half-Heusler FeSbTi
functional: DFT-r2SCAN
heat of formation: -0.36 eV atom⁻¹

EuK4O9Si3 (No. 40)
functional: DFT-r2SCAN
main component Vzz of the EFG tensor at Eu: -10.3 ×10²¹ V/m²
asymmetry parameter of the electric field gradient at Eu: 0.29
Eu NQCC (absolute value): 225 MHz
highest pure quadrupole resonance frequency of europium: 66.5 MHz

PdPt2Sb (No. 123)
functional: DFT-r2SCAN
occupation n_5p per Sb atom: 3.0
normalized first moment of the occupied Sb 5p projected density of states about EF: -5.71 eV

Eu2OSc2Sn2 (No. 139)
functional: DFT-r2SCAN
bulk resistivity times mean free path along the axis where the product is largest: 190 ×10⁻¹⁶ Ω m²
transport spin polarisation: -18 %